Calculated properties

## amorphous In-Ga-Zn oxide (In:Ga:Zn = 1:2:1), Ga atom (bonded to 4 O; 3.37 Å from the defect) at interstitial H (charge +1; as a hydroxyl; nearest metals Zn at 2.4 Å, In at 2.6 Å, In at 2.6 Å, Ga at 2.9 Å and Ga at 3.0 Å)
HSE06 on r2SCAN geometries results
remark: such values missed their lab check; a learned potential made the glass; the sign means little, as η is near 1
⁷¹Ga C_Q: 13.3 MHz

## bond cleavage in isolated SiH₃(CF₃)⁻ giving SiH₃ + CF₃⁻
ωB97M-V//ωB97X-D3(BJ) results
remark: not checked against measurements; the ion is at best metastable
0 K dissociation energy: 1.40 eV